First-principles data

* Hf3SSe4Te in P3m1: vdW-DF3-opt1 density of states within about 0.2 eV of the Fermi energy 0.190 states/eV per atom
* BaMgAu$_2$Ga in No. 119: DFT (PBEsol) bulk resistivity at room temperature 25 μΩ-cm